DFT results

With PET-MAD-S 1.6 (machine-learned potential), we obtain for ScPtAg (#129) an average volume per atom of 18 A^3/atom.
With MACE-MPA-0 (machine-learned potential), we obtain for Cl substituting for I in Cs2ThI6 (P-3m1) (1 in 18) an energy of substitution of -1.1 eV.
With DFT (r2SCAN), we obtain for a (11-20) slab of KVSe2 (#194) (3.5 Å film) (remark: doubtful: the cells may differ in a second way, such as a distortion that only some of them made, so their differences needn't come from the stated change) an electron affinity (EA) of 3.5 eV.
With DFT (r2SCAN), we obtain for a (0 0 1) slab of Y3AlSe2 (#71) (19.0 Å film) a surface energy γ of 1.0 J/m2.
With HSE06+D3(BJ), we obtain for Se_{W}^{×} (next to 5 S and 1 Se) in TaW3S7Se (#6) (24-atom cell, from the pure elements) (remark: doubtful: it includes the strain energy of another functional's geometry) a ΔEf of 6.0 eV.
With r2SCAN+rVV10, we obtain for YBiO2Se (#63) an average volume per atom of 18 A^3/atom.
With hybrid DFT (HSE06), we obtain for a neutral vanadium antisite on the Ni site (next to 2 Ni, 4 V and 6 Zr) in ZrVNi (#38) (36-atom cell) an average DOS within approximately ±0.4 eV of the Fermi level of 0.795 states/eV per atom.
With HSE12s, we obtain for a (10-10) slab of PdNi5 (#189) (11.3 Å film) a calculated band gap Eg of 0.0 eV.
Calculations on Zn substituting for Cu in CaLaCuSe2Te (Cmcm) (1 in 6) with r2SCAN+rVV10 yield a calculated largest energy gap near the Fermi level of 1.172 eV and a calculated energy gap between occupied and unoccupied states of 0.000 eV.
With DFT (PBEsol), we obtain for a (100) film of TaCo2Ni (about 9 Å thick) an average DOS within approximately ±0.2 eV of the Fermi level of 1.206 states/eV per atom, a spin polarization P close to the Fermi level of -36.46 % and a highest spin magnetic moment among all atomic sites of 1.508 μB.
With DFT (LDA), we obtain for the (110) surface of Cs3BAs2 (C2/c) (13.5 Å film) an IP of 2.6 eV.
Calculations on a (0 0 1) slab of La2GaTe (#63) (4.4 Å film) with DFT (r2SCAN) yield a surface energy γ of 0.8 J/m2.
Calculations on Cd3STe2 (#44) with hybrid DFT (HSE06) yield a calculated largest energy gap near the Fermi level of 1.365 eV and a calculated energy gap between occupied and unoccupied states of 1.365 eV.
With MACE-MPA-0+D3(BJ) (machine-learned potential), we obtain for a neutral Cl antisite on the Al site in AlCl6Sc (R3, no. 146) (32-atom cell, from the pure elements) a ΔEf of 7.5 eV.
With DFT (r2SCAN), we obtain for Sr_{i}^{×} in Sr2NiH5 (#107) (32-atom cell) (remark: doubtful: the cells may be in different spin or electronic states, so their differences needn't come from the stated change) an average DOS within approximately ±0.4 eV of the Fermi level of 0.170 states/eV per atom.
Calculations on Zr4CoPt (#124) with EAM (force field) yield a lowest zone-center optical phonon frequency (negative if imaginary) of 66.72 cm^-1.